According to rev-vdW-DF2, BH2N(C(CH3)(NCH3))(CH3) adsorbed on the Ru(10-15) surface has a maximum N–C bond distance in the adsorbate of 1.49 Å and an adsorbate C–C bond length of 1.51 Å.